Calculated properties

When the reaction O-H* + Ru(EtCp)2 → O-Ru(EtCp)* + EtCpH (Ru(EtCp)2 = bis(ethylcyclopentadienyl)ruthenium) at a full inhibitor layer of tris(dimethylamino)(methyl)silane (bound by SiMe(NMe2)3 + H* → SiC5H15N2* + C2H7N; 0.7 per nm²) on methylated amorphous SiO$_2$ with 2.8 Si-CH$_3$/nm² and 1.4 OH/nm² (model of SiOCH) (lateral cell area 1.45 nm², under 10 Pa of gas) is calculated with transition-state theory on ωB97M-V//r2SCAN+rVV10 (remark: not checked against measurements; one patch of a glass that a learned potential made; the slab may have a lower form; with estimated vibrations), the log10 of the net turnover frequency in s⁻¹ at 150 °C, neglecting competing reactions is -25.2, the log10 of the net turnover frequency in s⁻¹ at 250 °C, neglecting competing reactions is -20.0 and the log10 of the net turnover frequency in s⁻¹ at 350 °C, neglecting competing reactions is -16.8.